Computed values

Sc₂GeO₅ (space group #15), free holes by HSE06 + spin-orbit coupling -> Seebeck coefficient S at T = 300 K and doping concentration 1e+21 cm⁻³ 74 μV K⁻¹